Computed values

Calculations on a neutral vacant H site (Va_H) in TaSe₂H (R3m, no. 160) (28-atom cell, from the pure elements) with rev-vdW-DF2 yield an E_form of 0.52 eV.
Calculations on a neutral vacant Ti site (Va_Ti) in Ba₂TiTaO₆ (Fm-3m, no. 225) (40-atom cell, from the pure elements) with PBEsol yield an E_form of 5.52 eV.